Simulation summary

When GeSiTe3 (space group P-31m, #162) is calculated with r2SCAN+rVV10, the bulk modulus is 31 GPa.
When SrFe2Si2 (space group I4/mmm, #139) is calculated with r2SCAN meta-GGA, the bulk modulus is 76 GPa.
When ordered Ga0.5Al0.5O (space group R-3m, #166) is calculated with r2SCAN meta-GGA, the bulk modulus is 177 GPa.
We ran r2SCAN meta-GGA on Ti3ON (space group R3c) and found that its bulk modulus is 229 GPa.
We ran r2SCAN+U on pyroxmangite (MnSiO3) and found that its bulk modulus is 99 GPa. Experiment gives MnSiO3 (clinopyroxene P21/c) a bulk modulus of 102 GPa.
When omega-phase Ti (no spin) is calculated with r2SCAN meta-GGA, the bulk modulus is 119 GPa. In experiments on Ti (ω, P6/mmm), the bulk modulus is 138 GPa.
We ran r2SCAN+rVV10 on ordered Mg0.25Zn0.75S (space group P-43m, #215) and found that its bulk modulus is 75 GPa.
We ran r2SCAN+U on SrAg2MnV2O8 (space group C2/c, #15) and found that its bulk modulus is 58 GPa.